Formula; System; Functional; Remark; Lower end of the band's harmonic frequency range [cm⁻¹]; Upper end of the band's harmonic frequency range [cm⁻¹]; Harmonic vibrational frequency for an electric field normal to the surface [cm⁻¹]; Harmonic IR band position for light polarized parallel to the surface [cm⁻¹]
α-cristobalite SiO₂(101) with a single-silanol density of 4.9 nm⁻²; band of the symmetric C-H stretch of CH3 bonded to N (4 modes per cell) at the reacting site after the step O-Mo(NMe2)3* → O-MoH(NMe2)2* + MeN=CH2 (earlier: Mo(NMe2)4 binds at O-H and loses NMe2 as HNMe2), computational cell 1.6 nm² in area; r2SCAN+rVV10; "such values missed their lab check in r2SCAN+rVV10; the product may have lower forms"; 2961; 2984; 2979; 2972